r2SCAN+rVV10 predicts that ordered K<sub>0.5</sub>Na<sub>0.5</sub>GaTe<sub>2</sub> (C2/c, monoclinic) has a net magnetization of 0.00 μB per atom.